DFT results

[HSE06] BaCdOS [P63mc], (11-20) surface, 4.2 Å film: ionisation energy = 5.18 eV
[r2SCAN] Sr2Ir3AgSn4 [P-4m2], neutral point defect v(Sn) (site 2 of 3), 30-atom supercell: average outward breathing displacement of the defect's nearest neighbours = 0.077 Å, largest atomic shift in the host crystal = 0.126 Å